Simulation summary

## W2MoS6 (P3m1, No. 156)
r²SCAN and r²SCAN+rVV10 results
high-frequency relative permittivity: 10.5
ionic part of the relative permittivity: 0.04
n: 3.24
birefringence Δn: 1.439
sub-bandgap reflectance: 0.279
electronic contribution to the polarizability: 30.5 Å³ per formula unit

## SrMoON2 (P1, No. 1)
r²SCAN results
ferroelectric switching barrier (upper bound): 184 meV per atom
potential-well depth of the polar phase (upper limit): 184 meV per atom
upper bound on the ideal switching field: 169 MV/cm
E_nonpolar − E_polar: 184 meV per atom